Calculated properties

Calculations on the (101) Zn$_{2}$RhO$_{4}$ surface (Imma, #74) with DFT (r2SCAN) yield a work function of 4.46 eV.
With r²SCAN+rVV10, we obtain for Cr4Se3S3 (Cmc21) a calculated band gap of 0.48 eV.
With DFT (r2SCAN), we obtain for magnesium carbodiimide (R$\bar{3}$m, #166) a bulk modulus of 106 GPa.
With r²SCAN+U, we obtain for copper(II) molybdate (C2/c, #15) a lead of the best altermagnetic order over the best other of -1.6 meV per magnetic atom.
In the lab, YFeO3 (Pnma) shows a band gap of 2.6 eV (n-type). Calculations on YFO (R3m, #160) with hybrid DFT (HSE06) yield a calculated band gap of 3.14 eV.
With r²SCAN+rVV10, we obtain for ordered Mg$_{0.4}$Cd$_{0.6}$S (C2, #5) a shear modulus of 18 GPa and a Young's modulus of 49 GPa.
Calculations on Mn2Rh2C (P4/mmm) with DFT (r2SCAN) yield a bulk modulus of 190 GPa.
With DD-r²SCANH with spin-orbit coupling, we obtain for SrZr(BO$_{3}$)$_{2}$ (R$\bar{3}$, #148) a calculated band gap of 8.28 eV.
With DFT (r2SCAN), we obtain for SrFeZnGeAs (P4/nmm, #129) a volume of 20.6 Å³ per atom.
Calculations on HfAl$_{4}$ (P4/nmm, #129) (NSP calculation) with DFT (r2SCAN) yield a formation energy of -0.28 eV per atom.
Calculations on Ni$_{11}$Sb (P$\bar{3}$m1, #164) with DFT-PBEsol yield a density of 9.59 g/cm³, an energy above competing phases of 40 meV/atom and a states at Fermi level of 1.78 per eV per atom.
With r²SCAN+rVV10, we obtain for Na$_{2}$TeI$_{6}$ (P$\bar{3}$1m, #162) a volume of 38.5 Å³ per atom.
With r²SCAN+rVV10, we obtain for the (112) tetragonal ScHg2Sn surface (No. 139) a work function of 4.04 eV.
Calculations on the (110) FeIr$_{3}$ surface (I$\bar{4}$3m, #217) with DFT (r2SCAN) yield a surface energy of 2.70 J/m².
With DFT (r2SCAN), we obtain for scandium orthovanadate (P2/c, #13) a formation energy of -3.08 eV per atom.
Calculations on ZnPdV$_{2}$O$_{6}$ (C2/m, #12) with r²SCAN+U yield a density of 5.27 g/cm³, an energy above competing phases of 59 meV/atom and a states at Fermi level of 0.16 per eV per atom.